compound & space group & theory & remark & result & measured \\
\hline
RbCuInF6 & Imma & HSE06 & - & calculated E$_{g}$ (direct) 4.54 eV & - \\
LiInGe$_{2}$O$_{6}$ & C2/c & r²SCAN & - & calculated E$_{g}$ (direct) 3.54 eV & - \\
Na$_{7}$In$_{3}$Se$_{8}$ & P-1 & HSE06 & - & calculated E$_{g}$ (direct) 2.10 eV; calculated band gap with SOC 2.04 eV & - \\
K2TlGaO4 & I-4 & HSE06 & - & calculated E$_{g}$ (direct) 2.80 eV; calculated band gap with SOC 2.81 eV; calculated minimum direct band gap with spin-orbit coupling 2.81 eV & - \\
Mn2VO4(OH) & Pnma & HSE06 & - & calculated E$_{g}$ (direct) 2.84 eV & - \\
Cu$_{2}$HgSnSe$_{4}$ & Pmn2$_{1}$ & HSE06 & - & calculated E$_{g}$ (direct) 0.34 eV; calculated band gap with SOC 0.27 eV; calculated minimum direct band gap with spin-orbit coupling 0.27 eV & Cu2HgSnSe4 (stannite, I-42m): band gap 0.17 eV (300 K, direct) \\
Ba$_{2}$ErCl$_{7}$ & P2$_{1}$/c & HSE06 & 4f levels left out & calculated E$_{g}$ (direct) 6.39 eV & - \\
CuZnPu$_{2}$O$_{8}$ & Cmmm & r2SCAN+U & - & calculated E$_{g}$ (direct) 1.20 eV; calculated band gap with SOC 1.03 eV & - \\
Rb$_{2}$P$_{3}$ & Fddd & HSE06 & - & calculated E$_{g}$ (direct) 1.73 eV; calculated band gap with SOC 1.73 eV & - \\
C$_{11}$H$_{13}$Br$_{2}$N$_{3}$Ni & P-1 & HSE06 & - & calculated E$_{g}$ (direct) 3.72 eV & - \\
CsK$_{2}$CdI$_{5}$ & I4/mcm & r2SCAN+rVV10 & - & calculated E$_{g}$ (direct) 3.14 eV; calculated band gap with SOC 2.84 eV & - \\
CaLa$_{2}$O$_{4}$ & Fd-3m & r²SCAN & - & calculated E$_{g}$ (direct) 4.40 eV & - \\